{"formula": "bare Ru(0001)", "case": "RuO4 adsorbed on a full inhibitor layer of 2,2,6,6-tetramethyl-3,5-heptanedione (enol) (bound by Hthd → C11H19O2* + ½ H2; 1.9 per nm²), less one molecule per cell,, 1.57 nm² cell", "xc": "r2SCAN+rVV10", "remark": "the adsorbed precursor has a lower state, perhaps behind a barrier", "shortest oxygen–ruthenium distance, from the molecule to the surface [Å]": 1.93, "Δz of the precursor's Ru from the undisturbed layer's top heavy atom, positive above it [Å]": -2.1, "Q_Bader(adsorbate) [e]": -1.47}